First-principles data

According to r2SCAN meta-GGA, the recoil ejection of O from the surface of clean Ru(0001) surface after addition of 4.0 O/nm² (O recoil perpendicular to and away from the surface, outermost site, 3 O–Ru surface bonds, cell area 0.76 nm², 0 K) has a mean length of its O-Ru bonds to the surface (before the kick) of 2.01 Å, a Bader charge of the kicked O (before the kick) of -0.87 e and a mean Bader charge of the Ru bonded to it (before the kick) of 0.23 e.